DFT results

Within HSE06-D3(BJ)//r²SCAN+rVV10 with a ωB97M-V cluster correction, the etch step (*O)2SiF2 + Cl2(g) → (*O)SiClF2 + *OCl (Cl2 breaking the Si-O back bond; once the site has reacted with 1 HF) on amorphous SiO2 surface bearing 1.4 free OH groups per square nanometer (at the Si atom initially bonded to two F (1.58, 1.58 Å) and two O (1.59, 1.61 Å), 1.61 Å bond cleaved, 1.45 nm² surface cell) (remark: not checked against measurements; one patch of a glass that a learned potential made; one site of one small amorphous model; the surface is metastable, as it has a lower form) is found to have an adsorption energy before reaction (negative if bound) of -0.36 eV.
The etch step (*Ge)(*GeH)2GeBr + Br2(g) → (*GeH)2GeBr2 + *GeBr (Br2 breaking the Ge-Ge back bond) on Ge(110) with a full layer of H, one on each top Ge atom (periodic surface cell, 1.36 nm² in area) was studied in HSE06-D3(BJ)//r²SCAN+rVV10 (remark: not checked against measurements), where its adsorption energy before reaction (negative if bound) equals -0.42 eV and its reaction energy (from the separated reactants to the product) equals -1.37 eV.
Within r²SCAN+rVV10, the etch step (*Si)(*SiH)2Si• + PF5(g) → (*Si)(*SiH)2SiF + PF4(g) (the dangling bond taking F from PF5) on Si(110), with one H on each top Si atom (1.25 nm² cell) (remark: not checked against measurements) is found to have an adsorption energy before reaction (negative if bound) of -0.20 eV, a reaction energy (from the separated reactants to the separated products) of -0.23 eV, a reaction energy (from the separated reactants to the adsorbed products, before desorption) of -0.51 eV and a desorption energy of the gaseous product of 0.29 eV.
The ligand transfer F* + GeCl4 → Cl* + GeFCl3, which hands Cl to a top Al atom (originally bonded to 2 O and 2 F) on fluorinated α-Al2O3(0001), with 10.2 F per nm² (1.37 nm² cell) was studied in HSE06-D3(BJ)//r²SCAN+rVV10 (remark: not checked against measurements; the starting site has a lower form), where its adsorption energy before reaction (negative if bound) equals -0.48 eV, its reaction energy (from the separated reactants to the separated products) equals 0.26 eV, its reaction energy (from the separated reactants to the adsorbed products, before desorption) equals -0.42 eV and its desorption energy of the gaseous product equals 0.67 eV.